{"formula": "non-crystalline SiO2 with 4.1 surface OH groups per square nanometer", "case": "reaction O-H* + Hf(MeCp)2Me2 → O-Hf(MeCp)2Me* + CH4 (Hf(MeCp)2Me2 = dimethylbis(methylcyclopentadienyl)hafnium) at a full inhibitor layer of (dimethylamino)trimethylsilane (bound by SiMe3(NMe2) + H* → SiC3H9* + C2H7N; 2.8 per nm²), less one molecule per cell,, 1.45 nm² surface unit cell, gas-phase pressure of 10 Pa", "xc": "transition-state theory on r2SCAN+rVV10", "remark": "not checked against measurements; one patch of a glass that a learned potential made; the slab has a lower form; with estimated vibrations", "Arrhenius activation energy referenced to the adsorbed state at 250 °C [eV]": 1.09, "log10 of the prefactor of the reaction from the adsorbed state in s⁻¹ at 250 °C": 12.2, "log10 of the first-order rate constant for reaction of the adsorbed species, in s⁻¹, at 250 °C": 1.7, "log10 of the rate constant of the reverse reaction in s⁻¹ at 250 °C": -5.6, "log10 of the reaction probability per surface collision at 250 °C": -9.7}